Task: estimate the HISS result for a Si dangling bond with three N back-bonds and added CH3 near the Si3N4 interface on the polar faces of GaN (1.0 Å into amorphous Si3N4 from interface 2 (N face, (000-1), of GaN)) (remark: one site in one model; the site was built around H, so may be tight; a lower structure may be missing; not checked against measurements).
Answer: Eb (positive if bound) relative to an isolated CH3 radical at fixed charge 0 2.77 eV, E_bind (> 0 for bound) with respect to free CH3•, EF at VBM(GaN) -0.59 eV, energy to remove the bound CH3 as a free radical, with EF at mid-gap of GaN 1.44 eV and CH3 binding energy (positive = bound), free-radical reference, Fermi level at the bottom of the GaN conduction band 2.50 eV